Compound  System  Functional  Shortest bond length from La to the ligand's carboxyl O [Å]  Longest bond length from La to the ligand's carboxyl O [Å]  Shortest bond length from La to water [Å]  Longest bond length from La to water [Å]
[La(C<sub>6</sub>H<sub>5</sub>O<sub>7</sub>)(H<sub>2</sub>O)<sub>6</sub>] in aqueous solution  tricapped trigonal prismatic, singlet, ligand bound by 3 carboxyl O, protonated at alcohol O; ligand, in any protonation state: citrate  B3LYP-D4/C-PCM with no outer waters  2.515  2.570  2.654  2.744